Computed values

Zn on Ga's site next to interstitial F in wurtzite GaN (space group P63mc) (charge -1, spin 1/2, about Cs symmetry, nucleus: Ga with 4 N at 1.89 to 1.96 Å, 1.89 Å from the atom with the most spin) was studied in DD-PBE0 on HSE06 geometries (remark: the isotropic part lacks core polarization), where its A$_{iso}$(⁶⁹Ga) equals -97.8 MHz and its dipolar hyperfine coupling T(⁶⁹Ga) (A∥ = A$_{iso}$ + 2T) equals 2.58 MHz.
The O$_{\mathrm{As}}$–Te$_{\mathrm{As}}$ complex in zinc-blende GaAs (space group F$\bar{4}$3m, no. 216) (charge +1, spin 1/2, about C1 symmetry, nucleus: Ga with 3 As at 2.46 Å, with the most spin) was studied in DD-PBE0 on HSE06 geometries (remark: this charge is never the stable one; the isotropic part lacks core polarization), where its A$_{iso}$(⁶⁹Ga) equals 1370 MHz and its dipolar hyperfine coupling T(⁶⁹Ga) (A∥ = A$_{iso}$ + 2T) equals 65.2 MHz.
Within PBEsol on HSE06 geometries, the Re$_{\mathrm{Ga}}$ defect in beta-Ga$_{2}$O$_{3}$ (space group C2/m, no. 12) (charge +1, spin 3/2, on the Ga site with 6 O at a mean 2.00 Å, about Cs symmetry, nucleus: Ga with 4 O at 1.83 to 1.86 Å, 3.39 Å from the atom with the most spin, mean of 2 alike) (remark: the isotropic part lacks core polarization) is found to have an A$_{iso}$(⁶⁹Ga) of 29.4 MHz and a dipolar hyperfine coupling T(⁶⁹Ga) (A∥ = A$_{iso}$ + 2T) of 1.39 MHz.